Computed values

## Th$_3$MnSi$_5$ (#191)
DFT-r2SCAN results
modulus of elasticity in shear: 71 GPa
E: 176 GPa

## AlAsSe (#6)
DD-r2SCANH with spin-orbit coupling results
theoretical bandgap: 2.02 eV

## Nb$_2$Re(01-11) surface (#164)
DFT-r2SCAN results
surface energy: 2.74 J/m2

## r-TiAl$_2$(001) surface
DFT-r2SCAN results
work function φ: 4.32 eV

## CuGeAsTe (#160)
r2SCAN+rVV10 results
modulus of elasticity in shear: 21 GPa
E: 58 GPa

## LaCuGeO(102) surface (#129)
DFT-r2SCAN results
r2SCAN-calculated energy of nondissociative adsorption of NH$_3$: -0.78 eV

## Ca$_5$Al$_6$V$_4$O$_{24}$ (#98)
DFT-HSE06 results
theoretical bandgap: 4.55 eV

## Rb$_4$In$_2$SnTa$_2$O$_{12}$ (#164)
DFT-r2SCAN results
volumetric mass density: 6.98 g/cm3
energy above the lowest-energy combination of other phases: 53 meV per atom

## Na$_3$CaPt$_6$B$_2$ (#191), face: (0 0 1)
a learned potential, on slabs that it relaxed and DFT didn't results
weighted surface energy ⟨γ⟩ from the Wulff construction (slabs optimised with an ML potential, not with DFT): 1.07 J/m2
Wulff area fraction of the main facet family from slabs relaxed with a machine-learning potential but not with DFT: 31 %
Wulff shape flatness (MLIP-relaxed slabs, no DFT relaxation): 1.88
elongation of the Wulff construction from slabs optimized with a machine learning interatomic potential but not with DFT: 1
Wulff shape sphericity (MLIP-relaxed slabs, no DFT relaxation): 0.90
relative area of the {001} form in the equilibrium morphology (slabs optimised with a machine-learning force field, not by DFT): 30 %

## YCu6Au6 (Immm), (001) surface
RPBE results
remark: on the YAu4 side of (001), nearest to Au and Y
dissociation barrier of adsorbed CO$_2$ (RPBE): 1.62 eV
RPBE activation energy for CO$_2$ dissociation from the gas phase: 1.26 eV
E$_{ads}$(dissociated CO$_2$, adjacent fragments, RPBE): 1.09 eV
RPBE transition-state energy for CO$_2$ dissociation: 1.26 eV

## Zr2NbCo4Ge2Si2 (Immm)
DFT-r2SCAN results
mean atomic volume: 14.1 Å3/atom

## AgGaSi$_3$H$_2$Br$_2$Cl (#2)
DFT-HSE06 results
theoretical min. direct gap: 2.96 eV